{"formula": "Sr6TiO8", "sg": "Fm-3m", "case": "Ba substitutional on Sr (Ba_Sr), 1 in 12", "xc": "LDA", "remark": "doubtful: it includes the strain energy of another functional's geometry", "substitution energy [eV]": 0.90}
{"formula": "Ga3Al3PSb5", "sg": "Pmm2", "case": "neutral Al-on-Ga antisite (Al_Ga) (site 2 of 3), 24-atom cell, from the pure elements", "xc": "PET-OMat-S (machine-learned potential)", "defect formation enthalpy ΔH_f [eV]": -0.21}
{"formula": "Ti3Se4", "sg": "C2/m", "case": "(010) surface, 3.5 Å film", "xc": "r²SCAN", "surface energy γ [J m⁻²]": 0.50}
{"formula": "RhCoZnSn", "sg": "F-43m", "case": "(110) surface, 6.4 Å film", "xc": "HSE06", "density of electronic states g(E) within roughly 0.2 eV on either side of the Fermi level [states/eV per atom]": 0.282, "maximum site-projected spin moment [Bohr magnetons]": 1.915}
{"formula": "Zr6CrN7", "sg": "R-3m", "case": "neutral Cr-on-Zr antisite (Cr_Zr) (site 3 of 3), 42-atom cell", "xc": "r2SCAN+rVV10", "remark": "doubtful", "total spin magnetic moment of the cell [Bohr magnetons]": 9.687}
{"formula": "Hf2Zr4PtAu3Ni2Al6", "sg": "Cm", "xc": "HSE06", "calculated bandgap energy [eV]": 0.00}
{"formula": "Cr2TiNbN4", "sg": "P1", "case": "C substitutional on N (C_N) (site 5 of 8), 1 in 16", "xc": "HSE06", "density of electronic states g(E) within roughly 0.4 eV on either side of the Fermi level [states/eV per atom]": 0.162, "degree of spin polarisation around E_F [%]": -1.98, "total spin magnetic moment of the cell [Bohr magnetons]": 0.115, "maximum site-projected spin moment [Bohr magnetons]": 2.480}
{"formula": "ScSbSe2Te", "case": "neutral Te-on-Sb antisite (Te_Sb) (site 3 of 3) in a sheet, 30-atom cell, from the pure elements", "xc": "PBEsol", "defect formation enthalpy ΔH_f [eV]": 1.18}
{"formula": "ordered Mg0.8Zn0.2In", "sg": "P-1", "xc": "OFR2", "remark": "doubtful: it includes the strain energy of another functional's geometry", "heat of formation [eV per atom]": -0.06}
{"formula": "BaSrRhGe", "sg": "R3m", "xc": "SG4", "density of electronic states g(E) within roughly 0.4 eV on either side of the Fermi level [states/eV per atom]": 0.917}
{"formula": "cation-ordered rocksalt trilithium niobate", "case": "Sc substitutional on Nb (Sc_Nb), 1 in 4", "xc": "PBEsol", "substitution energy [eV]": 3.97}
{"formula": "TiV5W2", "sg": "I4/mmm", "case": "Ta substitutional on Ti (Ta_Ti), 1 in 4", "xc": "GAM", "remark": "doubtful: it includes the strain energy of another functional's geometry", "substitution energy [eV]": -0.05}